DFT results

atomic Zn on single-layer graphene (isolated adatom) by r2SCAN+rVV10 -> distance to the nearest C atom (at its lowest site) 3.53 Å, height above the clean surface's outermost atom (at its lowest site) 3.24 Å, Bader charge (at its lowest site) 0.02 e, magnitude of its Hirshfeld spin moment (at its lowest site) 0.00 μB